HSE06 gives ZrTi₂O (Cmmm) (r2SCAN-relaxed structure, c < a < b) a mean Fermi velocity of 4.85 ×10⁵ m/s.

PBEsol predicts that 4-atom molybdenum cluster on the (0001) surface of titanium (most stable three-dimensional or standing geometry) (remark: includes a change of the slab's own moment; the program warned about an electronic state; the slab's magnetism may be an artefact) has a shortest Mo-Mo distance within the cluster of 2.30 Å, a shortest distance to a surface Ti atom of 2.55 Å, a net Hirshfeld spin moment on the cluster of 0.0 μB and an adhesion energy against the free cluster frozen in this shape (positive if bound) of 13.50 eV.

one-shot HSE06 on r²SCAN+rVV10 orbitals and geometries gives a substrate-free HfO₂ film 5 cation layers thick, cut parallel to the (101) plane of the tetragonal P42/nmc crystal (indexing cell: 3.6 × 3.6 × 5.2 Å, surface substitution: O → 2 Cl, count on each face: 1 per 45 Å² cell) (remark: not checked against measurements; the k-mesh can miss a band edge) an electron affinity (from the bulk band edge, mean of both faces) of 3.05 eV.

HSE06 on r²SCAN geometries predicts that an O atom (bonded to 2 Ga and 1 Zn; 2.76 Å from the defect) (the higher in coupling of 2 such) at an O vacancy (charge 0; the missing O was bonded to 2 Ga and 2 Zn; nearest metals Ga at 1.4 Å, Ga at 1.6 Å, Zn at 2.1 Å, Zn at 2.6 Å and Ga at 3.4 Å) in a-Ga-Zn-O (cation ratio Ga:Zn = 2:1) (remark: such values missed their lab check; a learned potential made the glass) has a quadrupole coupling C_Q of ¹⁷O of 6.47 MHz.

harmonic transition-state theory on optB88-vdW//rev-vdW-DF2 gives the chain-breaking step C6* → 2 CCC* on the Si-terminated Mo₃Si(110) slab (chain-C6: a chain of bare carbon atoms) (remark: the same calculation in rev-vdW-DF2 missed its lab check on barriers; a much lower path may exist) a log10 of the forward rate constant in s⁻¹ (200 °C) of -7.8, a log10 of the forward rate constant in s⁻¹ (300 °C) of -3.9, a log10 of the forward rate constant in s⁻¹ (400 °C) of -1.2 and a log10 of the backward rate constant in s⁻¹ (300 °C, per site at unit coverages) of 0.8.

r2SCAN predicts that oxygen vacancy (V_O) close to the interface between amorphous Al₂O₃ and amorphous In₃GaZn₂O₈ (5.2 Å into the amorphous Al2O3 from interface 1, total charge 0, reaction: the O vacancy + H2 → 2 H on its cations) (remark: one path at one site in one model; may include a change elsewhere in the stack; not checked against measurements) has an energy of the final state relative to the neutral site alone and H2 in the gas of -0.71 eV.

vdW-DF2 predicts that CF₃COOH/H(1 ML, fcc)/Ru(0001) (coverage 0.99 per nm², reacted: C2H2O2F3 (with H from the surface, on Ru)) (remark: not checked against measurements; other products may be lower) has a reactive adsorption energy from the gas (negative if exothermic) of -0.33 eV.

HSE06 predicts that Ru on Ga's site in wurtzite GaN (P63mc) (net spin 1 μB at charge 0 and 2 μB at charge -1, in a metastable form at charge -1) (remark: such energies were too low in their lab check) has a vertical photoionization energy (electron release from charge -1) of 0.82 eV and a vertical emission energy if radiative (hole capture at charge -1) of 2.39 eV.

LAK on r²SCAN geometries gives an In atom (with a share of the trapped electrons; neighbours O at 2.12, 2.22, 2.24, 2.27 and 2.61 Å; nearest metal In at 2.79 Å; 5.37 Å from the defect) at an O vacancy holding one H (charge -1; as H on metal; the missing O was bonded to 3 In and 1 Ga; nearest metals Ga at 1.6 Å, In at 2.3 Å, In at 2.6 Å, In at 3.0 Å and In at 3.6 Å) in amorphous In-Ga oxide (In:Ga = 3:1) (remark: such values missed their lab check, which had only other elements; a learned potential made the glass; it may ionize in a larger cell; metals trap two of the electrons, and in HSE06 such forms are almost never as stable as charge +1) a quadrupole coupling C_Q of ¹¹⁵In of -150 MHz and a field-gradient asymmetry η of 0.63.

ωB97M-V//ωB97X-D3(BJ) predicts that ion-pair dissociation of gaseous FeO into Fe⁺ and O⁻ by electron impact (remark: not checked against measurements; the double hybrid and the other functionals disagree; a ground state's spin is unsure) has a thermochemical threshold energy at 0 K of 10.41 eV.

optB88-vdW//rev-vdW-DF2 predicts that the reaction Ru(CH3NC(CH3)NCH2)(Me-amd)(CO)2* → Ru(Me-amd)(CO)2* + CH3NC(CH3)NCH2* on Al-terminated RuAl(100) (Me-amd: N,N'-dimethylacetamidinate) (remark: this method puts whole depositions too far uphill) has a reaction energy (each species adsorbed separately) of -1.19 eV.

rev-vdW-DF2 predicts that the reaction CH3* + O* → CH2* + OH* on Rh(211) has a C-H distance in the transition state (breaking bond) of 1.35 Å, a H-O distance in the transition state (forming bond) of 1.29 Å, a magnitude of the transition state's imaginary frequency (rigid slab) of 1446 cm-1, a net Bader charge on the adsorbate in the transition state of -0.81 e and a zero-point correction to the forward barrier of -0.16 eV.

RPBE ΔSCF on r²SCAN+rVV10 geometries predicts that a Cl atom (bonded to Al and 2 Ni of the surface) of reacted Si2Cl6 (split into Cl5Si2 (on Ni) and Cl (on Al and Ni)) on bare NiAl(110) (coverage 1.08 per nm²) (remark: its lab check passed, but had no case like this; other products may be lower) has a core-level Cl 2p3/2 binding energy (from the Fermi level, calibrated to one measured line) of 198.95 eV.

B2GP-PLYP-D3(BJ)//ωB97X-D3(BJ) predicts that the gas-phase dissociation MgMe2 → MgMe + CH3 (remark: not checked against measurements) has a bond dissociation energy at 0 K of 2.64 eV.

r²SCAN+rVV10 gives the etch step (*Si)2(*SiF)CF + HF(g) → (*Si)2CHF + *SiF2 (HF breaking the C-Si dimer bond; C in place of the reacting Si atom) on silicon (100) surface in the 2×1 reconstruction with one fluorine atom at each end of every dimer (cell area 1.18 nm²) a length of the new C-H bond in the product of 1.10 Å and a length of the new Si-F bond in the product of 1.60 Å.

RPBE ΔSCF on r²SCAN+rVV10 geometries gives a C atom (in C6H5S; bonded to H and 2 C) of reacted PhSH (split into C6H5S (on Co) and H (on Co)) on adsorbate-free Co (0001) facet (at a coverage of 1.19/nm²) (remark: its lab check passed, but had no case like this; other products may be lower) a core-level C 1s binding energy (from the Fermi level, calibrated to one measured line) of 284.61 eV.